compound, space group, case, method, result
Ti2Hf3Se8Te2, -, "substitutional antimony impurity at the selenium site (site 1 of 8) in a sheet, 1/16 substitution", hybrid DFT (HSE06), theoretical ε(lowest unoccupied) − ε(highest occupied) 0.000 eV
NaRaIrH6, F-43m, "neutral Ir-on-Na antisite, 36-atom cell", r2SCAN0, theoretical ε(lowest unoccupied) − ε(highest occupied) 2.810 eV; net spin magnetic moment per cell 2 Bohr magnetons; maximum site-projected spin moment 1.811 Bohr magnetons
In2Ga2S3Se3, R3, "Zn substituting for Ga (site 2 of 2), 25% Zn", WC, theoretical ε(lowest unoccupied) − ε(highest occupied) 0.000 eV
Zn5HgSe3Te3, #8, "substitutional bismuth impurity at the tellurium site (site 2 of 3), 1/9 substitution", DFT-LDA, theoretical ε(lowest unoccupied) − ε(highest occupied) 0.000 eV
MgTiF6 (magnesium titanium fluoride), #225, "substitutional gold impurity at the magnesium site, 1/8 substitution", r2SCAN0, theoretical ε(lowest unoccupied) − ε(highest occupied) 4.306 eV; net spin magnetic moment per cell 1 Bohr magnetons; maximum site-projected spin moment 0.722 Bohr magnetons
wurtzite-derived Mg2PN3, -, "substitutional antimony impurity at the magnesium site, 1/16 substitution", TM, theoretical ε(lowest unoccupied) − ε(highest occupied) 0.509 eV
Ga3PAsSb, #31, "substitutional beryllium impurity at the gallium site (next to 1 As, 2 P and 1 Sb), 1/12 substitution", DFT-LDA, theoretical ε(lowest unoccupied) − ε(highest occupied) 0.000 eV
Ga12Al2CN13, C2, -, hybrid DFT (HSE06), theoretical ε(lowest unoccupied) − ε(highest occupied) 0.000 eV